monoclinic gallia, Li–Zr defect pair (Li_Ga–Zr_Ga), lowest-energy structure taken separately for each charge | HSE06 (remark: its two charges lie on unlike sites or axes; not checked against measurements) | (+1/0) CTL above the VBM 0.80 eV | linear pressure coefficient of ε(+1/0) − E_VBM -12 meV/GPa | pressure coefficient of E_C − ε(+1/0) 58 meV/GPa
Sn interstitial in a-Ta₃N₅, averaged over the lowest-energy site in each cell | DD-PBE0 on r2SCAN geometries (remark: not checked against measurements; a learned potential made the glass) | (+4/+2) CTL above the VBM 1.34 eV
zinc blende Ge₀.₅Si₀.₅, Pd substitutional on Si (Pd_Si) | G₀W₀@r2SCAN + r2SCAN relaxation energies (remark: less sure for a partly filled d or f shell; not converged with the cell's size; not checked against measurements) | (+1/0) CTL above the VBM 0.35 eV
Ge4SeS3 (P-1), interstitial Pt, an ordered alloy | DD-RSH-CAM (remark: a lower state may be missing; spin-orbit coupling matters here, and is left out; less sure for a partly filled d or f shell; this method missed its lab check) | (+2/0) CTL above the VBM 0.44 eV | (+2/0) CTL below the CBM 1.13 eV
an extra Ag atom in borosilicate glass with four B to 15 Si, mean over cells' lowest sites | DD-PBE0 on r2SCAN geometries (remark: not checked against measurements; the glass is a bond-switching model) | (+1/0) CTL above the VBM 6.81 eV | (0/−1) CTL above the VBM 8.55 eV
ordered Hf₀.₅Zr₀.₅O₂ (P1̄), Re substitutional on Hf (Re_Hf), ordered alloy | HSE06 (remark: spin-orbit coupling matters here, and is left out; less sure for a partly filled d or f shell; the host's gap may be too narrow) | (+3/+2) CTL above the VBM 1.36 eV | (+3/+2) CTL below the CBM 4.08 eV | (+2/+1) CTL above the VBM 1.93 eV | (+2/+1) CTL below the CBM 3.52 eV | (+1/0) CTL above the VBM 2.97 eV | (+1/0) CTL below the CBM 2.48 eV
alpha-Al2O3 (R-3c), Ge on Al's site next to N on O's site, in its lowest form at each charge | DD-r2SCAN (remark: the pair may not be bound; its two charges lie on unlike sites or axes; not checked against measurements) | (0/−2) CTL above the VBM 7.85 eV | linear pressure coefficient of ε(0/-2) − E_VBM 40 meV/GPa | pressure coefficient of E_C − ε(0/-2) 10 meV/GPa
β-Si3N4 (P63/m), B on Si's site next to O on N's site, on the N site with 3 Si neighbours at a mean 1.74 Å, net spin 1 μB at charge -1 and 0 μB at charge -2, in a metastable form at charge -1 | HISS (remark: one charge is never the lowest (negative U); the pair isn't bound at some charges; this method missed its lab check) | (−1/−2) CTL above the VBM 4.73 eV | (−1/−2) CTL below the CBM 1.90 eV
disilicon dinitride oxide (Cmc2₁), vanadium substitutional on Si, total magnetic moment 0 μB for q = +1 and 1 μB for q = 0 | HISS (remark: this method missed its lab check) | (+1/0) CTL above the VBM 1.66 eV | (+1/0) CTL below the CBM 5.77 eV
zinc blende boron phosphide, Gd substitutional on B (Gd_B) | r2SCAN with HSE06 band edges (remark: not converged with the cell's size; 4f levels left out) | (+1/0) CTL above the VBM 0.50 eV | (+1/0) CTL below the CBM 1.46 eV
monoclinic HfO2 (P21/c), C on O's site next to Sn on Hf's site, on the O site with 3 Hf neighbours at a mean 2.08 Å, net spin 1 μB at charge +1 and 2 μB at charge 0 | DD-r2SCAN (remark: one charge is never the lowest (negative U); the spin is unsure) | (+1/0) CTL above the VBM 3.36 eV | (+1/0) CTL below the CBM 3.22 eV
complex of Sn_W and a nearby H adatom in unsupported monolayer 2H-WS₂ | r2SCAN+rVV10 + spin-orbit coupling (remark: the same atoms are lower as another defect; such values missed their lab check) | (+1/0) CTL above the VBM -0.01 eV | (+1/0) CTL below the CBM 1.72 eV | absolute (+1/0) transition level (vacuum level = 0) -5.73 eV | (0/−1) CTL above the VBM 0.83 eV | (0/−1) CTL below the CBM 0.88 eV | absolute (0/-1) transition level (vacuum level = 0) -4.89 eV
rhombohedral bismuth(III) telluride (R3̄m), Co substitutional on Bi (Co_Bi) | r2SCAN+rVV10 with HSE06 band edges (remark: spin-orbit coupling matters here, and is left out; less sure for a partly filled d or f shell; a charge may not be stable; this method missed its lab check) | (−1/−2) CTL above the VBM 0.70 eV | (−1/−2) CTL below the CBM 0.14 eV
monoclinic zirconium oxide, C substitutional on O (C_O), O site type: 3 × Zr at mean 2.09 Å, spin polarization 2 μB at q = +2 and 1 μB at q = +1, metastable minimum used for q = +2 | r2SCAN (remark: one charge is never the lowest (negative U); this method missed its lab check) | (+2/+1) CTL above the VBM 1.98 eV | (+2/+1) CTL below the CBM 2.17 eV
hexagonal lanthanum(III) oxide (P3̄m1), Sr substitutional on La (Sr_La), total magnetic moment 1 μB for q = 0 and 0 μB for q = -1 | DD-r2SCAN (remark: the same atoms are lower as another defect; the host itself traps this carrier about as well) | (0/−1) CTL above the VBM 1.00 eV | (0/−1) CTL below the CBM 5.03 eV
rutile GeO2 (P42/mnm), Au on Ge's site, in its lowest form at each charge | r2SCAN (remark: not checked against measurements) | (+1/0) CTL above the VBM 1.19 eV | linear pressure coefficient of ε(+1/0) − E_VBM 26 meV/GPa | pressure coefficient of E_C − ε(+1/0) 26 meV/GPa
ordered In₀.₂₅Al₀.₇₅P (P4̄3m), Ru substitutional on Al (Ru_Al), ordered alloy | r2SCAN with HSE06 band edges (remark: less sure for a partly filled d or f shell; the host's gap may be too narrow) | (+1/0) CTL above the VBM 1.07 eV | (+1/0) CTL below the CBM 1.34 eV | (0/−1) CTL above the VBM 1.82 eV | (0/−1) CTL below the CBM 0.58 eV
silicon, Pt–Sb defect pair (Pt_Si–Sb_Si), total magnetic moment 0 μB for q = +1 and 1 μB for q = 0 | r2SCAN (remark: this method missed its lab check) | (+1/0) CTL above the VBM 0.38 eV | (+1/0) CTL below the CBM 0.39 eV
gallium(III) nitride, O–vacancy defect pair (O_N–V_N), spin-polarized, total moment 0 μB at charge state +2 and 1 μB at charge state +1, not the lowest-energy structure but a metastable one at charge state +2 | DD-r2SCAN (remark: the pair isn't bound at some charges) | (+2/+1) CTL above the VBM 2.64 eV | (+2/+1) CTL below the CBM 1.05 eV
CuAu-type In₀.₅Ga₀.₅As, Te–vacancy defect pair (Te_As–V_In), chemically ordered alloy, most stable configuration at every charge state | DD-r2SCAN (remark: the spin is unsure; not checked against measurements) | (0/−1) CTL above the VBM 0.24 eV | linear pressure coefficient of ε(0/-1) − E_VBM -24 meV/GPa | pressure coefficient of E_C − ε(0/-1) 124 meV/GPa
Co interstitial in a-Na₂Si₂O₅, averaged over the lowest-energy site in each cell | r2SCAN (remark: not checked against measurements; a learned potential made the glass) | (+2/+1) CTL above the VBM 2.34 eV | (+1/0) CTL above the VBM 3.45 eV | (0/−1) CTL above the VBM 3.57 eV
C (Fd-3m), Cl on C's site, net spin 3 μB at charge 0 and 2 μB at charge -1 | HISS (remark: the spin is unsure; this method missed its lab check) | (0/−1) CTL above the VBM 4.55 eV | (0/−1) CTL below the CBM 1.47 eV
ordered Mg₀.₇₅Cd₀.₂₅Te (P4̄3m), Bi substitutional on Te (Bi_Te), ordered alloy | DD-RSH-CAM (remark: spin-orbit coupling matters here, and is left out; a charge may not be stable; this method missed its lab check) | (+2/+1) CTL above the VBM 0.66 eV | (+2/+1) CTL below the CBM 2.70 eV | (+1/0) CTL above the VBM 0.84 eV | (+1/0) CTL below the CBM 2.51 eV
hafnium orthosilicate (I4₁/amd), Ti interstitial (Tiᵢ) | DD-RSH-CAM (remark: a lower state may be missing; less sure for a partly filled d or f shell; this method missed its lab check) | (+4/+3) CTL above the VBM 2.94 eV | (+4/+3) CTL below the CBM 5.95 eV | (+3/+2) CTL above the VBM 4.48 eV | (+3/+2) CTL below the CBM 4.41 eV | (+2/+1) CTL above the VBM 6.19 eV | (+2/+1) CTL below the CBM 2.70 eV
4H-silicon carbide, C–vacancy defect pair (C_Si–V_Si), hk configuration on Si sites, total magnetic moment 3 μ_B for q = -1 and 2 μ_B for q = -2 | DD-r2SCAN (remark: the spin is unsure) | (−1/−2) CTL above the VBM 2.55 eV | (−1/−2) CTL below the CBM 0.95 eV
low quartz (silicon dioxide), P–H defect pair (P_Si–Hᵢ), spin-polarized, total moment 1 μB at charge state -1 and 0 μB at charge state -2, not the lowest-energy structure but a metastable one at charge state -2 | HSE06 (remark: one charge is never the lowest (negative U); the pair isn't bound at some charges) | (−1/−2) CTL above the VBM 7.44 eV | (−1/−2) CTL below the CBM 0.38 eV
B1 lead(II) selenide, P substitutional on Pb (P_Pb) | HSE06 + a hydrogenic model with r2SCAN's band mass (remark: spin-orbit coupling matters here, and is left out; this method missed its lab check) | (+1/0) CTL above the VBM 0.72 eV | (+1/0) CTL below the CBM 0.00 eV
ordered Ga₀.₂₅Al₀.₇₅P (P4̄3m), Pb substitutional on Ga (Pb_Ga), ordered alloy | DD-RSH-CAM (remark: spin-orbit coupling matters here, and is left out; this method missed its lab check) | (+1/0) CTL above the VBM 1.92 eV | (+1/0) CTL below the CBM 0.54 eV | (0/−1) CTL above the VBM 2.27 eV | (0/−1) CTL below the CBM 0.19 eV
ordered Ga₀.₅Al₀.₅Sb (P4̄m2), Mn substitutional on Ga (Mn_Ga), ordered alloy | r2SCAN+rVV10 with HSE06 band edges (remark: spin-orbit coupling matters here, and is left out; less sure for a partly filled d or f shell; this method missed its lab check) | (0/−1) CTL above the VBM 0.10 eV | (0/−1) CTL below the CBM 1.00 eV
zircon (ZrSiO₄), P–vacancy defect pair (P_Si–V_O), lowest-energy structure taken separately for each charge | DD-r2SCAN (remark: not checked against measurements) | (+1/0) CTL above the VBM 6.20 eV | linear pressure coefficient of ε(+1/0) − E_VBM 19 meV/GPa | pressure coefficient of E_C − ε(+1/0) 8 meV/GPa
W adatom on freestanding 1L-WSe₂ (2H, biaxial strain ε = +4%) | rev-vdW-DF2 (remark: the adatom has sunk in, nearly as a split interstitial; the same atoms are lower as another defect; such values missed their lab check) | (+1/0) CTL above the VBM -0.01 eV | (+1/0) CTL below the CBM 1.10 eV | absolute (+1/0) transition level (vacuum level = 0) -5.43 eV
Co atom adsorbed on the surface of a freestanding 1T-SnS₂ monolayer | HSE06 (remark: the adatom has sunk in, nearly as a split interstitial; such values missed their lab check) | (+1/0) CTL above the VBM 1.69 eV | (+1/0) CTL below the CBM 0.83 eV | absolute (+1/0) transition level (vacuum level = 0) -5.75 eV